crystal	symmetry	case	method	WGP extinction ratio at 230 nm [dB]	wire-grid polarizer transmittance at 230 nm [%]
RhCdBi	F-43m	gap: HSE06, wavelength: 230, period: 93, width: 28, height: 139	Meep, on r²SCAN+rVV10	31.4	44